Calculated properties

With DD-PBE0 on HSE06 geometries, we obtain for the complex formed by scandium at the magnesium position and boron at the magnesium position in magnesium oxide in Fm-3m, No. 225 (charge -1, spin 1/2, about Cs symmetry, nucleus: Mg with 6 O at 2.01 to 2.40 Å and 1 B at 2.33 Å, 2.33 Å from the atom with the most spin, mean of 2 alike) (remark: the isotropic part lacks core polarization) an isotropic ²⁵Mg hyperfine coupling a of -6.07 MHz and an axial ²⁵Mg hyperfine coupling b (A∥ = a + 2b) of -0.68 MHz.
Calculations on the complex formed by titanium at the zirconium position and magnesium at the zirconium position in monoclinic zirconia in P2₁/c, No. 14 (charge -1, spin 1/2, about C1 symmetry, nucleus: Mg with 6 O at 2.10 to 2.27 Å, part of the defect, 2.17 Å from the atom with the most spin) with DD-PBE0 on HSE06 geometries (remark: this charge is never the stable one; the isotropic part lacks core polarization) yield an isotropic ²⁵Mg hyperfine coupling a of 2.22 MHz and an axial ²⁵Mg hyperfine coupling b (A∥ = a + 2b) of -0.26 MHz.
With hybrid DFT (HSE06), we obtain for the complex formed by magnesium at the aluminum position and carbon at the aluminum position in alpha-alumina (charge +3, spin 3/2, about C1 symmetry, nucleus: Mg with 6 O at 1.94 to 2.11 Å, part of the defect, 3.57 Å from the atom with the most spin) (remark: the ground state is unsure; the isotropic part lacks core polarization) an isotropic ²⁵Mg hyperfine coupling a of 0.01 MHz and an axial ²⁵Mg hyperfine coupling b (A∥ = a + 2b) of -0.05 MHz.
With DD-PBE0 on HSE06 geometries, we obtain for the complex formed by magnesium at the hafnium position and fluorine at the oxygen position in monoclinic hafnium oxide (charge 0, spin 1/2, on the O site with 3 Hf at a mean 2.08 Å, about C1 symmetry, nucleus: Mg with 1 F at 2.07 Å and 6 O at 2.13 to 2.40 Å, part of the defect, 2.17 Å from the atom with the most spin) (remark: this charge is never the stable one; the isotropic part lacks core polarization) an isotropic ²⁵Mg hyperfine coupling a of 2.10 MHz and an axial ²⁵Mg hyperfine coupling b (A∥ = a + 2b) of -0.26 MHz.